DFT results

formula, space group, method, result
Rb2MnCl5, I4mm, r²SCAN+U+rVV10 shifted to the HSE06 gap, ordinary index no at 589 nm (E ⊥ c) 2.26; refractive index nc at 589 nm 1.89
RbBe2B2O4(BO3), Pmn2_1, r²SCAN shifted to the HSE06 gap, refractive index at 589 nm for light polarized along a 1.57; real part of the refractive index for E ∥ b at 589 nm 1.56; refractive index nc at 589 nm 1.53
MgCdS2, C2/m, r²SCAN shifted to the HSE06 gap, "refractive index (589 nm, 20° from c) 2.27; real part of the refractive index for E ∥ b at 589 nm 2.28; n (λ = 589 nm, E at 53° to a) 2.33"
Li2Pd3O4, Immm, r²SCAN shifted to the HSE06 gap, refractive index at 589 nm for light polarized along a 2.86; real part of the refractive index for E ∥ b at 589 nm 3.22; refractive index nc at 589 nm 2.53
Na2LiPuBr6, R3, r²SCAN+rVV10 shifted to the HSE06 gap, ordinary index no at 589 nm (E ⊥ c) 1.74; refractive index nc at 589 nm 1.75
C8H11N4NaO8, P-1, r²SCAN+rVV10 shifted to the HSE06 gap, "n (λ = 589 nm, E at 4° to a) 1.49; refractive index for 589 nm light polarised at an angle of 23° to the b-axis 1.80; refractive index (589 nm, 39° from c) 1.83"
ScPoBr, Pmmn, r²SCAN shifted to the HSE06 gap+SOC, refractive index at 589 nm for light polarized along a 3.16; real part of the refractive index for E ∥ b at 589 nm 4.27; refractive index nc at 589 nm 2.90
LiCd2InS4, Cm, r²SCAN shifted to the HSE06 gap, "real part of the refractive index for E ∥ b at 589 nm 2.35; n(589 nm) nearly ⊥ ab 2.36; n (λ = 589 nm, E at 7° to a) 2.38"
SrHfS3, P2_1/m, r²SCAN shifted to the HSE06 gap, "n (λ = 589 nm, E at 23° to a) 2.53; real part of the refractive index for E ∥ b at 589 nm 2.78; refractive index (589 nm, 32° from c) 2.79"
SrVO3, P4/mbm, r²SCAN+U shifted to the HSE06 gap, ordinary index no at 589 nm (E ⊥ c) 2.88; refractive index nc at 589 nm 2.50
Na3Sc2PuTe6, C2/m, r²SCAN+rVV10 shifted to the HSE06 gap, "n(589 nm) nearly ⊥ ab 2.82; n (λ = 589 nm, E at 21° to a) 3.42; refractive index for 589 nm light polarised at an angle of 21° to the b-axis 3.48"
Li8ThO6, R-3, r²SCAN shifted to the HSE06 gap, ordinary index no at 589 nm (E ⊥ c) 1.75; refractive index nc at 589 nm 1.79
K2CaCuBr5, Cmc21, r²SCAN+rVV10 shifted to the HSE06 gap, refractive index at 589 nm for light polarized along a 1.82; real part of the refractive index for E ∥ b at 589 nm 1.80; refractive index nc at 589 nm 1.79
C14H16N2O6S2, P2_1/c, r²SCAN+rVV10 shifted to the HSE06 gap, "n (λ = 589 nm, E at 53° to a) 1.68; real part of the refractive index for E ∥ b at 589 nm 1.83; refractive index (589 nm, 28° from c) 1.84"
Ba3Sc2PuO9, P-3m1, r²SCAN shifted to the HSE06 gap, ordinary index no at 589 nm (E ⊥ c) 2.15; refractive index nc at 589 nm 2.11
La2TiVO6, P21/c, r²SCAN+U shifted to the HSE06 gap, "n (λ = 589 nm, E at 3° to a) 3.84; n(589 nm) nearly ⊥ ab 3.99; real part of the refractive index for E ∥ b at 589 nm 4.16"
SrCa2Sc6O12, P-3, r²SCAN shifted to the HSE06 gap, ordinary index no at 589 nm (E ⊥ c) 2.00; refractive index nc at 589 nm 2.04
MgNiF4, I4_1md, r²SCAN+U shifted to the HSE06 gap, ordinary index no at 589 nm (E ⊥ c) 1.47; refractive index nc at 589 nm 1.49
CoCl2·H2O, Pna2_1, r²SCAN+U+rVV10 shifted to the HSE06 gap, refractive index at 589 nm for light polarized along a 1.79; real part of the refractive index for E ∥ b at 589 nm 1.76; refractive index nc at 589 nm 1.79
Ca3DyBi3, Cc, r²SCAN+rVV10 shifted to the HSE06 gap, "refractive index (589 nm, 49° from c) 4.00; real part of the refractive index for E ∥ b at 589 nm 4.12; n (λ = 589 nm, E at 14° to a) 4.17"
RbTlFe2Cl8, C2/m, r²SCAN+U+rVV10 shifted to the HSE06 gap, "n (λ = 589 nm, E at 21° to a) 1.82; real part of the refractive index for E ∥ b at 589 nm 1.85; refractive index (589 nm, 22° from c) 1.89"
Ba2AmSbO6, R-3, r²SCAN shifted to the HSE06 gap, ordinary index no at 589 nm (E ⊥ c) 2.01; refractive index nc at 589 nm 2.03
CsLiHg2Cl6, R-3, r²SCAN+rVV10 shifted to the HSE06 gap, ordinary index no at 589 nm (E ⊥ c) 1.81; refractive index nc at 589 nm 1.77
Na6Po2O, P-3m1, r²SCAN shifted to the HSE06 gap, ordinary index no at 589 nm (E ⊥ c) 2.56; refractive index nc at 589 nm 2.60